Calculated properties

We ran r²SCAN + Boltzmann transport on TaN-capped fcc Rh(111) with a thin, melt-quenched cap (44 atoms/nm² layer, averaged over 2 samples, 100 Å² surface cell) (remark: this method missed its lab check; a learned potential made the layer) and found that its complement of the specularity parameter, 1 - p (0 for specular scattering) is 0.844 and its thickness-normalised excess resistivity Δρ·d for one surface of a thick film is 4.38 μΩ cm nm.

We ran ωB97M-V//ωB97X-D3(BJ) on the gas-phase dissociation GeCl2(OH2)⁺ → GeCl(OH2)⁺ + Cl (remark: not checked against measurements) and found that its E$_{diss}$ at 0 K is 1.44 eV.

We ran scalar-relativistic ωB97M-V on an isolated neutral Sb–Hf atom pair (lowest state found, referenced to the free atoms) (remark: not checked against measurements) and found that its interatomic potential at 0.4 Å is 8101.0 eV, its interatomic potential at 0.45 Å is 5572.7 eV, its interatomic potential at 0.5 Å is 3950.9 eV, its interatomic potential at 0.6 Å is 2143.4 eV, its interatomic potential at 0.7 Å is 1226.4 eV and its interatomic potential at 0.8 Å is 722.4 eV.

When the reaction BH3(g) → BH2* + H* (dissociative adsorption) at the two atoms of one dimer (bare Si and bare Si) on clean Si(001)-(2×1) surface with a nearby As atom in the nearest equivalent top site without a bond to the reaction site (2.36 nm² supercell) is calculated with HSE06-D3(BJ)//r²SCAN+rVV10 (remark: not checked against measurements), the adsorption energy before reaction, E(adsorbed) − E(separated) is -2.19 eV and the energy of the product relative to the separated reactants is -2.15 eV.

When acetic acid adsorbed on Si(111), with one H on each top Si atom (molecular adsorbate, areal density 0.87 nm⁻²) is calculated with r²SCAN+rVV10 (remark: at best metastable, as a reacted form is lower in r2SCAN+rVV10), the surface deformation energy is 0.01 eV, the adsorbate deformation energy is 0.00 eV, the E$_{int}$ between the deformed adsorbate and surface is -0.24 eV and the change in nonlocal dispersion energy on adsorption is -0.15 eV.

When V_O near the a-Al$_{2}$O$_{3}$/bixbyite-In$_{2}$O$_{3}$(001) interface (0.0 Å into the bixbyite In2O3 from interface 1, at a site bonded to 1 Al + 2 In) is calculated with HSE06 (remark: one site in one model; shallow levels aren't counted), the thermodynamically stable charge state q at E$_{F}$ = E$_{v}$ of bixbyite In$_{2}$O$_{3}$ is 2 e and the charge state of lowest formation energy with E$_{F}$ at the CBM of In$_{2}$O$_{3}$ in the bixbyite structure is 0.00 e.

When gaseous HfCp(OMe)2 (name: (cyclopentadienyl)dimethoxohafnium) is calculated with ωB97X-D3(BJ), the zero-point energy correction is 4.558 eV.

We ran transition-state theory with Eckart tunneling on PW6B95-D3(BJ)//ωB97X-D3(BJ) on the gas-phase ligand exchange Ir(MeCp)(cod) + AlH3 → IrH(cod) + AlH2(MeCp) (cod: 1,5-cyclooctadiene) (remark: not checked against measurements; in ωB97M-V at 300 °C it's limited by the products' separation, so only an upper bound; one step's saddle wasn't found in DFT) and found that its log10 k$_{HPL}$ at 100 °C (k in cm³/molecule/s) is -25.4, its log10 k$_{HPL}$ at 200 °C (k in cm³/molecule/s) is -21.3, its log10 k$_{HPL}$ at 300 °C (k in cm³/molecule/s) is -18.7 and its log10 k$_{HPL}$ at 400 °C (k in cm³/molecule/s) is -16.8.

We ran ωB97X-D3(BJ) on the gas-phase oxidative addition Ir(acac)(cod) + NH3 → IrH(acac)(NH2)(cod) (acac: acetylacetonate, cod: 1,5-cyclooctadiene) (remark: a species has a lower, rearranged form) and found that its Hirshfeld atomic charge q(Ir) in the product is 0.32 e.

When the reaction Ta(NMe2)5 → C10H29N5Ta* + H* (by C-H scission; Ta(NMe2)5 = pentakis(dimethylamido)tantalum) at a full inhibitor layer of acetic acid (bound by AcOH → C2H3O2* + ½ H2; 6.7 per nm²) on clean (111) surface of copper (surface cell area 1.48 nm²) is calculated with r²SCAN+rVV10 (remark: not checked against measurements; a higher saddle may lie on the way; the inhibitors move aside, over an unknown barrier), the E$_{TS}$ − E(separated reactants) is 2.11 eV, the activation barrier from the adsorbed state is 2.71 eV and the transition-state destabilization by the inhibitor (positive if raised), inhibited minus uninhibited surface at their respective best sites is 2.76 eV.

We ran r²SCAN+rVV10//rev-vdW-DF2 on Ru(EtCp)2 adsorbed on Ru(0001) (remark: the same calculation in rev-vdW-DF2 missed its lab check on binding energies) and found that its adsorption Gibbs free energy ΔG$_{ads}$(T, p) at T = 200 °C and p = 10 Pa, harmonic approximation is -0.52 eV, its adsorption Gibbs free energy ΔG$_{ads}$(T, p) at T = 300 °C and p = 10 Pa, harmonic approximation is -0.24 eV and its adsorption Gibbs free energy ΔG$_{ads}$(T, p) at T = 400 °C and p = 10 Pa, harmonic approximation is 0.03 eV.

When wurtzite AlN with Zn on 8.33% of the cation sites and Si on 8.33% of the cation sites ((0001) film at -3% biaxial strain, one quasi-random Al40Zn4Si4N48 cell) is calculated with LDA (remark: the same calculation in r2SCAN+rVV10 missed its lab check), the thickness-extensional coupling factor squared, k_t² is 2.8 %.